DFT results

aluminium (Al), initial structure: fcc
functional: EAM (force field)
bulk modulus B: 75 GPa
experimental value: bulk modulus 76 GPa (fcc, 298 K, from elastic constants)

In3Ga2AlN6 (P3m1)
functional: PET-OMat-S+D3(BJ) (machine-learned potential)
volume: 13 Å^3/atom

tungsten molybdenum nitride (WMo₂N₃) (C2/m, No. 12), +2.4% uniaxial strain parallel to [001]
functional: SevenNet-0 (machine-learned potential)
strain energy per atom: 12.86 meV/atom
σ (uniaxial, tension positive): 16.80 GPa

gallium(III) antimonide (GaSb), under 4 GPa
functional: HSE06@PBE
computed E_gap: 0.9 eV
experimental value: GaSb (cubic, F-43m) at ambient pressure: band gap 0.7 eV (300 K)

Bi₈Se₃Te (P3m1, No. 156)
functional: rVV10
volume: 34 Å^3/atom

C₂NbSi (P3m1, No. 156), -0.75% uniaxial strain parallel to [11̄00]
functional: CHGNet 0.3.0 (machine-learned potential)
volume: 12 Å^3/atom

hafnium tungsten nitride (HfWN₂) (P6̄m2, No. 187), uniaxial ε_[11̄00] = +3%, ε⊥ = 0
functional: PBE
computed E_gap: 0.0 eV

Fe₇Co intermetallic (Im3̄m, No. 229), (001)-plane biaxial strain: -2%
functional: SevenNet-l3i5 (machine-learned potential)
strain energy per atom: 4.408 meV/atom
mean in-plane stress (negative in compression): -2.906 GPa